Task: estimate the r²SCAN+rVV10 result for AgPdTe4 (#10).
Answer: resistivity–mean free path product along the worst axis 25.3 ×10⁻¹⁶ Ω m²